Sc$_2$WO$_6$ in Pbcn / DFT (r2SCAN) / density 5.91 g/cm³ / energy above competing phases -6 meV/atom / cohesive energy 6.88 eV/atom
Re$_{14}$Os$_2$Al$_{16}$Si$_{16}$H in P1, spin-paired calculation / DFT (r2SCAN) / density 9.91 g/cm³ / cohesive energy 5.67 eV/atom / states at Fermi level 0.149 per eV per atom
CsAgTe in Pmma / DFT (r2SCAN) / density 4.92 g/cm³ / energy above competing phases 30 meV/atom / cohesive energy 2.70 eV/atom
InTe in Fm$\bar{3}$m / r2SCAN+rVV10 / density 6.79 g/cm³ / cohesive energy 2.97 eV/atom / states at Fermi level 0.445 per eV per atom [measured: InTe (tetragonal, I4/mcm): density 6.29 g/cm³]
SrPoO$_3$ in Pnma / DFT (r2SCAN) / density 6.63 g/cm³ / cohesive energy 4.46 eV/atom
W$_2$Si in Fddd / DFT (r2SCAN) / density 15.18 g/cm³ / energy above competing phases 1 meV/atom / states at Fermi level 0.39 per eV per atom
Mn7C3 in Pnma / DFT (r2SCAN) / density 6.83 g/cm³ / energy above competing phases 86 meV/atom / cohesive energy 4.54 eV/atom / states at Fermi level 0.51 per eV per atom [measured: density 7.356 g/cm³ (X-ray)]
ZrSi$_2$O$_6$ in C2/c / DFT (r2SCAN) / density 3.50 g/cm³ / energy above competing phases 58 meV/atom / cohesive energy 6.77 eV/atom
La$_3$Cu$_3$Sb$_4$ in I$\bar{4}$3d / DFT (r2SCAN) / density 7.52 g/cm³ / energy above competing phases -6 meV/atom / cohesive energy 4.31 eV/atom
AgCu$_2$SbTe$_4$ in I$\bar{4}$2m / r2SCAN+rVV10 / density 6.20 g/cm³ / energy above competing phases 43 meV/atom / cohesive energy 3.08 eV/atom / states at Fermi level 0.12 per eV per atom
MnO$_2$ in Pa$\bar{3}$ / DFT (r2SCAN) / density 5.67 g/cm³ / energy above competing phases 171 meV/atom / cohesive energy 4.81 eV/atom [measured: MnO2 (phase not stated): cohesive energy 1299.1 kJ/mol (298.15 K, atomisation enthalpy at 298 K); MnO2 (pyrolusite, P42/mnm): density 5 g/cm³]
Sc2Ti2N3 in R-3m / DFT-LDA / density 4.80 g/cm³ / energy above competing phases 50 meV/atom / states at Fermi level 0.58 per eV per atom
YAgSn$_2$ in P4/mmm / DFT (r2SCAN) / density 7.68 g/cm³ / energy above competing phases 65 meV/atom / cohesive energy 3.81 eV/atom / states at Fermi level 0.41 per eV per atom
KBa$_3$Cu$_8$S$_8$ in Pm / DFT (r2SCAN) / density 5.14 g/cm³ / energy above competing phases 8 meV/atom / cohesive energy 4.11 eV/atom / states at Fermi level 0.27 per eV per atom
CsPd4Ge2Si in P4/mmm / DFT (r2SCAN) / density 7.11 g/cm³ / energy above competing phases 126 meV/atom / cohesive energy 4.11 eV/atom / states at Fermi level 0.49 per eV per atom
Li2ZnTi3O8 in P213 / DFT (PBEsol) / density 4.03 g/cm³ / energy above competing phases -11 meV/atom [measured: Li2ZnTi3O8 (ordered spinel, P4332): density 3.97 g/cm³ (X-ray density)]